Simulation summary

r2SCAN run on orthorhombic Tb4GeSi3 (space group #25) finished: bulk modulus B = 93 GPa
r2SCAN, at 300 K with vibrations run on monoclinic ZrTi5N4 (space group #12) finished: mean atomic volume at room temperature (r²SCAN, lattice vibrations included) = 12.01 Å^3/atom
r2SCAN+rVV10 run on orthorhombic InAl2N3 (space group #36) finished: net magnetic moment μ = 0.00 μB/atom
r2SCAN run on tetragonal Sr4BiAsO (space group #107) finished: ΔEf = -1.79 eV atom⁻¹
HSE06, on the structure from r2SCAN+U, of the electrons alone, at long wavelengths run on spinel magnesium chromite finished: birefringence = 0.000, RI = 1.996 [lab value: refractive index = 2.035 (magnesiochromite (spinel), at 589 nm)]
optB86b-vdW run on orthorhombic Ge2Se (space group #63) finished: mean atomic volume = 24.9 Å^3/atom
r2SCAN+U run on CrUO4 (space group Pbcn) finished: largest atom-resolved magnetic moment = 2.39 μB, magnetisation μ0M = 0.63 T, energy change from FM to the most stable non-FM ordering = 4 meV per magnetic atom
r2SCAN run on KCuZrTe3 (space group Pnma) finished: calculated density = 5.32 g/cm³, E_hull (compound itself excluded from the hull) = -36 meV per atom, cohesive energy Ec = 3.83 eV atom⁻¹
r2SCAN run on orthorhombic HfZr2O (space group #52) finished: net magnetic moment μ = 0.00 μB/atom
r2SCAN run on ScCoAl (space group Cmcm) finished: net magnetic moment μ = 0.00 μB/atom
r2SCAN run on hexagonal Ti3AsN2 (space group #194) finished: net magnetic moment μ = 0.00 μB/atom
the Bethe-Salpeter equation (on r2SCAN's bands) run on orthorhombic Zn3Ti2O7 (space group #36) finished: Eb^BSE (lowest singlet exciton) = 0.453 eV, singlet–triplet exchange splitting of the lowest exciton = 101.7 meV, oscillator strength of the first bright exciton along its strongest polarization direction = 0.4 per nm³, total oscillator strength density of the lowest-lying bright exciton = 0.14 per nm³, E(first non-dark singlet) − E(S1) = 0.000 meV, splitting between the lowest singlet and the lowest bright exciton = 17 meV
r2SCAN run on orthorhombic Mg3Se2S (space group #36), (310) slab finished: surface energy σ = 0.54 J/m²
r2SCAN, from the optical spectrum run on orthorhombic TiRu3O8 (space group #71) finished: Drude plasma energy ħω_p = 1.99 eV
r2SCAN run on rhombohedral CaIn5O8 (space group #166) finished: rigidity modulus = 45 GPa, E-modulus = 123 GPa
Boltzmann equation in r2SCAN run on Ga2Si2O7 (space group P21/c) finished: relative coherence contribution to the lattice thermal conductivity at room temperature (BTE, r2SCAN) = 3.67 %, maximum-to-minimum directional phonon thermal conductivity ratio at room temperature from the r²SCAN functional = 1.33, lowest directional κL at room temperature (r2SCAN) = 8.67 W m-1 K-1, mode-averaged phonon linewidth normalized by frequency at room temperature with the r2SCAN meta-GGA = 1.5 %, directionally averaged lattice thermal conductivity κL at room temperature from the r2SCAN phonon BTE = 10.22 W m-1 K-1
Boltzmann equation in r2SCAN+U run on rhombohedral MgNi4O8 (space group #166) (remark: without scattering by spins) finished: κ_lat anisotropy ratio (max/min) at room temperature from BTE calculations using r2SCAN with a Hubbard U correction = 4.59, minimum over directions of the lattice thermal conductivity κl at room temperature from Boltzmann transport using r2SCAN with a Hubbard U correction = 9.66 W m-1 K-1, Tr(κph)/3 at room temperature from the phonon Boltzmann equation at the r2SCAN+U level = 32.81 W m-1 K-1, average κ_lat (r2SCAN+U, 300 K, grain size 20 nm) = 8.87 W m-1 K-1
r2SCAN run on ScP3O9 (space group Cc), (021) surface (remark: perhaps lowered by a distortion) finished: surface energy σ = 1.02 J/m²
Boltzmann equation in r2SCAN+U run on monoclinic Mg2NiTa2O8 (space group #15) (remark: without scattering by spins) finished: κ_lat anisotropy ratio (max/min) at room temperature from BTE calculations using r2SCAN with a Hubbard U correction = 1.45, minimum over directions of the lattice thermal conductivity κl at room temperature from Boltzmann transport using r2SCAN with a Hubbard U correction = 4.82 W m-1 K-1, r2SCAN+U direction-averaged lattice thermal conductivity κL at room temperature = 5.67 W m-1 K-1
r2SCANh run on orthorhombic GaSb3O6 (space group #36) finished: high-frequency dielectric constant ε∞ = 4.32, frequency of the softest optical mode at the Brillouin-zone center = -112 cm⁻¹, highest Γ-point phonon frequency including LO–TO splitting = 818 cm⁻¹
r2SCAN run on hexagonal SmZnGe (space group #194) finished: ΔEf = -0.81 eV atom⁻¹
r2SCAN run on Nb4CrSi3 (space group I4/mcm) finished: calculated density = 6.89 g/cm³, E_hull (compound itself excluded from the hull) = 2 meV per atom, cohesive energy Ec = 6.04 eV atom⁻¹, density of states at the Fermi level = 0.40 per eV per atom
r2SCAN+rVV10 run on tetragonal NaAlTe2 (space group #140) finished: ΔEf = -0.81 eV atom⁻¹
r2SCAN run on cubic Mg16Al12Sn (space group #217) finished: calculated density = 2.40 g/cm³, E_hull (compound itself excluded from the hull) = 49 meV per atom, cohesive energy Ec = 2.54 eV atom⁻¹, density of states at the Fermi level = 0.41 per eV per atom